monoclinic ordered PdGe0.25Si0.75 in Pm was studied in LDA, where its average DOS within approximately ±0.4 eV of the Fermi level equals 0.278 states/eV per atom.